Simulation summary

Co6Ni3Cu (Amm2) by DFT (r2SCAN) => magnetic moment 1.33 μB per atom
Co2GaGe (Fm-3m), (110) face, film 8.1 angstroms in thickness by HSE12s => magnetic moment 0.88 μB per atom
BaCuCrTeS2 (P2_1/m) by hybrid DFT (HSE06) => magnetic moment 0.50 μB per atom
KLiRhF6 (P312), (11-20) surface, 7.8 Å film by hybrid DFT (HSE06) => magnetic moment 0.11 μB per atom